## BaSrPt2Sb6 (Amm2, orthorhombic)
DFT (PBE) results
E_form: -0.53 eV per atom

## Li2ZrTeO6 (R3), neutral Te vacancy, 40-atom cell, from the pure elements
r2SCAN meta-GGA results
formation energy E_f: 13.89 eV

## ZrSe2 (Pca21, orthorhombic), neutral Se vacancy defect (3-fold site), simulation box of 24 atoms
SCAN results
computed largest energy gap near the Fermi level: 0.951 eV
computed E_gap (HOMO-LUMO): 0.000 eV
experiment: undoped ZrSe2 (C6 (CdI2 type), P-3m1): optical gap 1.2 eV (298 K)

## Sr2SbVO6 (Amm2)
DFT (PBEsol) results
average volume per atom: 15.3 A^3/atom

## cubic K2PtBr6, (111) surface, 11.5 Å thick film
PW91 results
valence band maximum below the vacuum level: 6.25 eV

## In3PAsSb (Imm2, orthorhombic), (100) surface, 8.7 Å thick film
HSE06 hybrid DFT results
electron affinity: 3.80 eV

## monoclinic HfO2 (P21/c), (001) surface, 7.9 Å film
r2SCAN meta-GGA results
electron affinity: 2.74 eV
experiment: HfO2 (phase not stated): electron affinity 2.7 eV

## Pb3S2Se (I4/mmm, tetragonal)
DFT (PBEsol) results
a-axis lattice constant: 4.224 Å
lattice parameter c: 17.91 Å

## Cd2HgSTe2 (Imm2, orthorhombic), (010) surface, 6.7 Å thick film
r2SCAN meta-GGA results
electron affinity: 4.37 eV

## HfTa2C3 (P-3m1, trigonal), neutral Ta on the Hf site, simulation box of 24 atoms
TPSS results
near-Fermi-level density of states (DOS, window half-width ≈ 0.4 eV): 0.299 states/eV per atom

## FeNi2O4 (Fd-3m)
DFT (PBEsol) results
remark: doubtful
E_form: -0.89 eV per atom

## Ca4SeS3O12 (Pm, monoclinic)
MACE-MPA-0 (machine-learned potential) results
polycrystalline shear wave velocity: 2.995 km/s
θD from the mean sound velocity: 409.3 K

## MgZnO2 (P3m1, trigonal), (11-20) surface, 4.9 Å thick film
HSE06@PBE results
valence band maximum below the vacuum level: 7.15 eV

## Au2P3 (C2/m)
HSE06 hybrid DFT results
computed E_gap (HOMO-LUMO): 0.100 eV

## MgC2 (I4/mmm), (001) surface, 16.9 Å film
DFT-LDA results
electron affinity: 5.09 eV

## Fe2GeSi (Pmn21, orthorhombic), (010) surface, 16.5 Å thick film
DFT (PBEsol) results
mean nearest-neighbour (NN) spacing: 2.341 Å
slab thickness between the outermost nuclei: 15.91 Å
shortest nearest-neighbor distance: 2.256 Å